Calculated properties

LDA gives the MnP-type nickel monosilicide (100) surface (Pnma) (7.8 Å slab) a work function of 5.06 eV. Measurements on NiSi (Pnma) find a work function of 4.7 eV.
PBEsol predicts that the Ti₂CN (010) surface (C2/m) (6.0 Å slab) has a work function of 3.75 eV.
r2SCAN gives the calcium diantimonide (100) surface (Cmcm) (6.8 Å slab) a work function of 3.76 eV.
PBE predicts that the (010) surface of ScNbSi2 (Pmc21) (10.4 Å film) has a work function of 3.71 eV.
PBE predicts that a (010)-oriented film of TiPtSi₂ (thickness ≈ 11 Å, indices referred to the ordered cell) has a work function of 3.94 eV.
PBEsol predicts that a (110)-oriented film of Co₂GaAl (thickness ≈ 8 Å) has a work function of 4.95 eV.
r2SCAN predicts that the PtCuAl₄ (101) surface (P4/mmm) (6.7 Å slab) has a work function of 4.26 eV.
LDA predicts that the dhcp aluminium (101̄0) surface (7.4 Å slab) has a work function of 4.02 eV. In the lab, Al (fcc, Fm-3m) shows a work function of 4.08 eV.
PBE gives a (100)-oriented film of titania (approx. thickness 9 Å, Te instead of the outermost O) a work function of 4.63 eV.
PBE gives a substitutional In impurity at the Mo site (next to 4 S and 2 Se) in a sheet of Mo₂SeS₃ (25% In substitution) a work function of 5.46 eV.
PBE predicts that the hcp elemental silver (112̄0) surface (7.2 Å slab) has a work function of 4.27 eV. When Ag (Fm-3m) is measured, the work function is 4.74 eV.
PBE+D3(BJ) predicts that a sheet of W2NbS4Se2 (Cm) (2 layers) has a work function of 5.61 eV.
PBE predicts that a (010)-oriented film of PdAuSn₈ (slab thickness of about 12 Å, indexed in the ordered cell, Sn atoms nearest the surface replaced with Bi) has a work function of 3.90 eV.
rev-vdW-DF2 predicts that an atomically thin sheet of CoO₈I₂ (R3̄) (1-layer-thick film) has a work function of 8.08 eV.
PW91 predicts that a (100)-oriented film of titanium monosilicide (approx. thickness 10 Å, C instead of the outermost Si) has a work function of 3.01 eV.
r2SCAN gives an atomically thin sheet of HfZrSe₂Te₂ (P2/m) (number of layers: 2) a work function of 5.05 eV.